First-principles data

Crystal & Symmetry & Case & Method & Remark & Result & lab value \\
\hline
AlGa2N3 (010) & Imm2, no. 44 & 4.7 Å film & PBE+D3(BJ) & - & conduction band minimum below the vacuum level 4.00 eV & - \\
chromium monoboride & - & (001) surface slab, about 9 Å thick & optB86b-vdW & - & DOS near EF (about ±0.2 eV) 0.773 states/eV per atom; spin polarisation near the Fermi level 11.73 %; maximum local spin moment 1.286 μ_B & - \\
MoSi2Ti (100) & Pmn2_1, no. 31 & 5.9 Å film & DFT-PBEsol & - & DOS near EF (about ±0.2 eV) 0.772 states/eV per atom & - \\
wurtzite ZnO & P63mc & (10-10) surface, 5.7 Å film & HSE06@PBE & - & conduction band minimum below the vacuum level 4.44 eV & electron affinity = 4.6 eV (single crystal, (10-10) face, sputtered and annealed, extrapolated to time zero after annealing, ARUPS) \\
zinc metasilicate (100) & C2/m, no. 12 & 5.9 Å film & HSE06@PBE & - & conduction band minimum below the vacuum level 3.69 eV & - \\
ordered InSe0.5S0.5 & P3m1, no. 156 & 2D sheet, 3 layers & GLLB-SC & - & computed Eg 1.81 eV & - \\
beta-disodium disulfide & P6_3/mmc, no. 194 & neutral vacant sodium site (site 2 of 2), 32-atom cell & DFT-r2SCAN & - & mean outward displacement of first-shell atoms from the defect site 0.000 Å; maximum host-atom displacement Δr_max 0.111 Å & - \\
ordered Mg0.5Cd0.25Zn0.25O & P3m1, no. 156 & neutral vacant zinc site, 32-atom cell, from the pure elements & DFT-PBEsol & - & formation enthalpy 5.81 eV & - \\
ordered CaW0.5Mo0.5O4 & C2, no. 5 & nitrogen on the oxygen site (site 1 of 4), 6.25% N & DFT-PBE & - & cell length a 11.47 Å; unit cell dimension b 6.592 Å; c lattice constant 4.975 Å; mean dopant–nearest-neighbour distance 1.849 Å; ΔV/V (per-atom volumes) 1.320 % & - \\
silver tetrafluoroaurate & Fmmm, no. 69 & lead on the silver site, 1 in 4 & DFT-r2SCAN & - & net spin magnetic moment per cell 0.999 μ_B; maximum local spin moment 0.166 μ_B & - \\
ordered GaAs0.25Sb0.75 & Amm2, no. 38 & neutral arsenic-on-antimony antisite defect (site 1 of 2), 32-atom cell, from the pure elements & PET-OMat-S (machine-learned potential) & - & formation enthalpy -0.32 eV & - \\
AsGa2InP2 & P3m1, no. 156 & - & DFT-PBEsol & - & C13 37.53 GPa; C33 147.6 GPa; C44 36.60 GPa; Poisson's ratio (Voigt–Reuss–Hill average) 0.261; estimated Vickers hardness (empirical correlation) 6.212 GPa & - \\
BiKRb2 & F-43m, no. 216 & - & PBE+D3 & doubtful: the gap is so narrow that the bands may be inverted & electron effective mass 0.04 m₀ & - \\
Mn2O7PV & Cm, no. 8 & - & DFT-PBEsol & - & heat of formation -2.06 eV atom⁻¹ & - \\
Ag3AuNa4Se2Te2 & Fmm2, no. 42 & - & DFT-PBEsol & - & crystallographic density Dx 6.189 g cm⁻³; average distance from each atom to its closest neighbor 2.874 Å; cell length a 8.672 Å; unit cell dimension b 8.695 Å; c lattice constant 14.60 Å; mean Ag–neighbor distance (12 nearest neighbors) 3.051 Å & - \\
FeNi3 (100) & I4/mmm, no. 139 & 7.0 Å film & DFT (LDA) & - & DOS near EF (about ±0.2 eV) 1.207 states/eV per atom; spin polarisation near the Fermi level -64.37 %; maximum local spin moment 2.892 μ_B & - \\